Calculated properties

## BaAl11 [#141]
r²SCAN results
NN Al–Al separation: 2.73 Å
shortest Ba–Al distance: 3.51 Å

## Y8Si3Te4S [#166]
r²SCAN+rVV10 results
reflectance at 450 nm: 32 %
reflectance at 550 nm: 33 %
reflectance at 633 nm: 37 %
reflectance at 650 nm: 38 %

## SrCoSi2 [#63]
r²SCAN results
wavelength at the reflectance minimum: 490 nm
reflectance at the dip: 33 %

## MgTiSiO5 [#9]
r²SCAN shifted to the HSE06 gap results
photon energy at which the direct absorption coefficient reaches 1 μm⁻¹: 4.83 eV
calculated optical absorption onset relative to E_g: 0.10 eV
photon energy at which the direct absorption coefficient reaches 10 μm⁻¹: 5.00 eV
direct optical absorption coefficient α at λ = 589 nm: 0.00 per μm
theoretical maximum power conversion efficiency of a 0.5 μm thick solar cell from direct absorption: 0.0 %

## C26H29NO6 [#1]
r²SCAN+rVV10 results
volume per atom: 8.4 Å³/atom

## mu-W6Fe7
r²SCAN results
⟨V_Bader⟩(W): 15.7 Å3
⟨V_Bader⟩(Fe): 11.1 Å3

## Y2PdGa2 [#12]
r²SCAN results
modulus of rigidity (G): 39.4 GPa
modulus of elasticity: 103 GPa
lateral contraction ratio ν: 0.30
density ρ: 6.56 g/cm3
B: 86.4 GPa
A^U: 0.37

## AuZr4S8 [#216]
r²SCAN results
ε″ (interband, 3 eV): 8.1
ε″ (interband, 5 eV): 6.9

## Mg2MnN2 [#12]
r²SCAN results
total magnetic moment per atom: 0.00 μ_B/atom

## Rb6NpO6 [#148]
r²SCAN+U results
unsigned on-site spin magnetic moment (Np, w/ SOC): 1.02 Bohr magnetons
total spin moment (SOC included): 0.95 μB per formula unit

## C2H8AuBrN4S2 [#15]
r²SCAN+rVV10 shifted to the HSE06 gap results
refractive index at 589 nm in a direction 31° from the a axis: 1.81
refractive index n along [010] at λ = 589 nm: 2.08
refractive index n for 589 nm light polarised at 39° to the c axis: 2.13

## MnCu4In [F-43m]
r²SCAN results
NN Cu–Cu separation: 2.44 Å
shortest Mn–Cu distance: 2.86 Å
shortest Cu–In distance: 2.87 Å